vdW-DF2 gives an ultrathin sheet of ruthenium monosulfide in P4/nmm (1 layer) an electronic density of states near the Fermi level (within about 0.2 eV) of 0.325 states/eV per atom. HSE06 predicts that the point defect V(La)^0 (site 2 of 2) in lanthanum zinc silicide LaZnSi in P63/mmc (36-atom cell) has an electronic density of states near the Fermi level (within about 0.4 eV) of 0.448 states/eV per atom. PBEsol gives sodium permanganate in P21/c a heat of formation of -1.49 eV atom⁻¹. HSE06 predicts that the point defect V(Pt)^0 in TiPtS2Se2 in Pm (24-atom cell) has a calculated maximum gap around the Fermi energy of 1.070 eV and a calculated HOMO-LUMO gap of 1.070 eV. LDA gives the yttrium copper oxide Y2Cu2O5 in C2/m an electronic density of states near the Fermi level (within about 0.2 eV) of 0.294 states/eV per atom. r²SCAN predicts that TiAl3 in P63/mmc has a lattice constant a of 5.531 Å and a c of 4.712 Å. HISS gives the (110) surface of Y3RhPd2InSn2 in Amm2 (7.1 Å film) a work function Φ of 3.51 eV. MACE-MPA-0 (machine-learned potential) predicts that the point defect O(C) (site 1 of 2) in Ti5C3P2 in R-3m (1 in 12) has an energy of substitution of -3.29 eV. M06-2X gives AgHS in C2/m a calculated maximum gap around the Fermi energy of 4.505 eV and a calculated HOMO-LUMO gap of 4.505 eV. SG4 gives intermetallic Ir4PtAl5 in P4/mmm an electronic density of states near the Fermi level (within about 0.4 eV) of 0.221 states/eV per atom. r²SCAN gives a (11-20) thin film of ordered Hf0.5Ti0.5Ni (about 8 Å thick (on the ordered crystal's own axes)) an electronic density of states near the Fermi level (within about 0.2 eV) of 0.800 states/eV per atom. r2SCAN+D3(BJ) gives the (11-20) surface plane of rubidium rhodium fluoride Rb2RhF6 in P-3m1 (5.9 Å film) a net spin moment of 0.11 μ_B/atom.